monoclinic Li2O3Sn (space group C2/c) / GGA-PBEsol / cell volume per atom: 11.8 Å3/atom